Formula, Space group, Functional, Directionally averaged hole effective mass (harmonic mean) [m_0]
Cd4S2TeSe, P1, DFT-LDA, 0.170